- Mo/Cu(100), single adatom at a close-packed step: r²SCAN+rVV10 (remark: this method missed its lab check on metal adatoms; one such structure, met by chance) adsorption energy relative to the gas-phase atom after incorporation into or restructuring of the surface -3.580 eV